RbNaLiAlAs2 (space group #57); HSE06+D3; formation enthalpy: -0.76 eV/atom
SrTi2O5 (space group #55), (010)-oriented surface; r2SCAN meta-GGA; E_surf: 1.15 J/m2